Calculated properties

At the MVS level, the tin platinum sulfide SnPtS4 [Pma2] shows a hole mass (harmonic mean over directions) of 0.995 m_e.

At the PBE+U level, Sr5V5O14 [P-3m1] shows a largest spin moment on one atom of 2.370 μB.

At the SevenNet-0 (machine-learned potential) level, the titanium cobalt nickel silicide Ti3Co2NiSi3 [Cm] ((001) plane strained biaxially by +1.5%, remaining dimensions unchanged) shows an energy relative to the unstrained cell of 6.927 meV/atom and a mean in-plane stress, positive in tension of 4.891 GPa.

At the GFN1-xTB (tight binding) level, TiS [P-6m2] (+2.4% biaxial strain in the (11-20) plane, other dimensions held) shows a density of states within about 0.2 eV of the Fermi level of 2.584 states/eV per atom, a mean Fermi velocity of 0.551 10⁵ m/s, an energy relative to the unstrained cell of 16.72 meV/atom and a mean in-plane stress, positive in tension of 5.084 GPa.

According to PBEsol, the neptunium bromide NpBr4 [I4_1/amd] has a density of 6.214 g/cm³, a mean distance to the nearest neighbour of 2.771 Å, a lattice constant a of 8.672 Å, a lattice constant c of 7.912 Å and a mean distance from the Br site to its 4 nearest neighbours of 3.075 Å.

At the mBEEF level, the cerium copper ruthenium silicide Ce2CuRuSi2 [P-4m2] shows a net magnetic moment of 0.49 μB per atom.

At the PBEsol level, CrPt2 intermetallic [Immm] (remark: not the ground state; doubtful) shows a formation energy of -0.21 eV per atom.

According to sX-LDA, the strontium lead tin sulfide Sr4PbSnS6 [C2/m] has a theoretical band gap of 2.13 eV.

At the HSE12 level, Hf1 O8 P2 Sr1 [P-3] shows an onset of strong absorption (10 per μm) of 7.420 eV, a reflectance at 589 nm of 6.568 %, a refractive index at 589 nm of 1.689, an extinction coefficient at 589 nm of 0.000, a refractive index at 193 nm of 1.933 and an extinction coefficient at 193 nm of 0.000.

At the r2SCAN level, ordered Hf0.75Zr0.25O2 [Amm2] (+3% biaxial strain parallel to (001)) shows a lowest optical phonon at the zone centre (negative if imaginary) of -78.85 cm⁻¹, a mean electronic relative permittivity of 4.858 and a long-wavelength refractive index (mean over directions) of 2.204.

According to PET-MAD-S 1.6 (machine-learned potential), Na4SrAs2 [R-3m] has an elastic constant C44 of 16.66 GPa, a Poisson's ratio (Hill average) of 0.236, a longitudinal speed of sound in a polycrystal of 4.145 km/s, a transverse speed of sound in a polycrystal of 2.436 km/s and an elastic Debye temperature of 273.5 K.

At the PBEsol level, Au1 Cu1 La2 Pt2 Zn4 [P-4m2] (uniaxial strain ε = +1.5% along [110]) shows a density of states within about 0.2 eV of the Fermi level of 0.548 states/eV per atom, an energy relative to the unstrained cell of 0.469 meV/atom and a uniaxial stress, positive in tension of 0.347 GPa.

According to MACE-MPA-0 (machine-learned potential), Fe2CoPt2Ni3 [Pmmm] has a bulk modulus of 208 GPa.

According to SOGGA, ordered In0.5Al2.5As2Bi [P3m1] has a volume of 26.2 Å³ per atom.

At the SCAN+rVV10 level, the manganese germanide Mn3Ge [P6_3/mmc] shows a net magnetic moment of 1.30 μB per atom. In the lab, Mn3Ge (D0_22, I4/mmm) shows a saturation moment per atom of 0.23 μB (298 K, composition Mn3.4Ge).

At the HSE06 level, the platinum tantalum sulfide Pt2TaS6 [C2/m] (remark: doubtful: it includes the strain energy of another functional's geometry) shows a formation energy of -0.58 eV per atom.